[PBEsol+D3(BJ)] SrClI (C2/m): shear modulus (Hill average) = 8.61 GPa, Young's modulus (Hill average) = 23.30 GPa, Poisson's ratio (Hill average) = 0.353
[HISS] Mo2As2P (Cm) (remark: doubtful: it includes the strain energy of another functional's geometry): energy relative to the Imm2 order with 30% unlike pairs = -26.77 meV/atom
[HISS] Mn3Pt2Fe3 (R-3m) (remark: not the ground state; doubtful: the run may have ended in a false, metastable or unconverged electronic or spin state): net moment = 2.28 μB/atom
[r²SCAN] Fe3MnPtNi7 (Pmmm): net moment = 1.57 μB/atom
[PBEsol] Ni2CoAl3 (P4/mmm): volume = 11.6 Å³/atom
[MACE-MPA-0 (machine-learned potential)] RuNi2Cu5 (C2/m): lowest optical phonon at the zone centre (negative if imaginary) = 103.5 cm⁻¹
[LDA] TiSi2O6 (C2), +1.8% shear strain between [001] and [010] (remark: doubtful): mean electron mass = 5.81 m_e
[r²SCAN] Ru6Al4SiGe (C2/m), +0.5% uniaxial strain along [100]: longest distance from Si to its first shell of neighbours = 2.581 Å, mean transverse strain = -0.131 %
[HSE06+D3] C6H9N3Se2 (P21): calculated band gap = 2.08 eV
[r²SCAN] In4Al3P6As (R3m): calculated smallest direct gap = 1.576 eV
[PBEsol] β-BiNbO4, +1% biaxial strain in the (010) plane, other dimensions held: energy relative to the unstrained cell = 1.659 meV/atom, mean in-plane stress, positive in tension = 2.168 GPa
[LDA] Ru2FeAl (Fm-3m), +1.6% biaxial strain in the (110) plane (remark: not the ground state): net moment = 0.72 μB/atom
[HSE06] Ni2Ag6In (Immm): density of states within about 0.2 eV of the Fermi level = 0.267 states/eV per atom
[PBEsol] Rb2PuO2Cl4 (C2/m), +1.6% biaxial strain in the (001) plane (remark: doubtful: the gap is so narrow that the bands may be crossed or inverted): calculated band gap = 0.11 eV
[r²SCAN] ZnCdMnNbO6 (P1), spins alternating (010) planes: net moment = 0.00 μB/atom
[r²SCAN] CsKLaBiS4 (P2/m), on the lattice of CsKLaBiSe4 (remark: doubtful): hole mass (harmonic mean over directions) = 0.937 m_e
[LDA] In5PSb4 (R3m): density of states within about 0.2 eV of the Fermi level = 0.045 states/eV per atom
[r²SCAN] YScO4 (Cm), +0.5% biaxial strain in the (001) plane (remark: doubtful): hole mass (harmonic mean over directions) = 1.888 m_e
[GW (G₀W₀@PBEsol)] GaAl4BP6 (Cm), +3% uniaxial strain along [010]: calculated smallest direct gap = 1.733 eV
[PET-MAD-S 1.6 (machine-learned potential)] Tl3GaAlSb5 (Imm2): bulk modulus = 44 GPa
[HLE16] KGeP (P63mc): mean electronic relative permittivity = 6.966, long-wavelength refractive index (mean over directions) = 2.639
[PBEsol+SOC] MnIr2Si (Fm-3m): net moment = 1.19 μB/atom
[DD-r2SCANH] CaAgTeF (P4/nmm), +1% uniaxial strain along [001], other dimensions held: calculated smallest direct gap = 2.511 eV
[PBEsol] Mn3Cu2Mg3 (Immm): volume = 15.0 Å³/atom
[r²SCAN] rocksalt ZnS (Fm-3m), -2.4% biaxial strain in the (001) plane: density = 5.117 g/cm³, mean distance to the nearest neighbour = 2.471 Å, shortest distance from Zn to its first shell of neighbours = 2.471 Å, longest distance from Zn to its first shell of neighbours = 2.590 Å, strain normal to the (001) plane = 2.279 %; vs experiment: unstrained ZnS (α, wurtzite, P63mc): density 4.08 g/cm³
[r2SCAN-L] MoCo2Ni (I-4m2): net moment = 0.51 μB/atom
[HSE12s] MnNi2 (P21/m), +3% uniaxial strain along [100] (remark: doubtful: the cells may be in different spin or electronic states, so their differences needn't come from the stated change): density of states within about 0.4 eV of the Fermi level = 0.273 states/eV per atom, spin polarisation near the Fermi level = -8.27 %, largest spin moment on one atom = 4.316 μB
[HSE06] Al4As3Sb (I-42m): median energy of the optical transitions = 5.022 eV, energy relative to the P-4m2 order = -1.389 meV/atom
[r2SCAN+D3(BJ)] OsAs6O12 (R-3): energy of formation = -1.22 eV/atom
[SevenNet-l3i5 (machine-learned potential)] Y6Rh2Al5GaGe4 (Amm2): energy of formation = -0.90 eV/atom
[r²SCAN] Sn4Zn2S3Se3 (C2/m): shortest distance from S to its first shell of neighbours = 2.476 Å, longest distance from S to its first shell of neighbours = 3.010 Å
[PET-OMat-S (machine-learned potential)] AgIrCu2Al2 (Fmm2): lowest optical phonon at the zone centre (negative if imaginary) = -80.38 cm⁻¹